DFT results

r2SCAN+rVV10 predicts that Co4Ni3 [P63/m] has a V/N of 10 A^3/atom.
HSEsol gives chalcopyrite AgAlTe$_{2}$ a low-frequency dielectric constant of 9.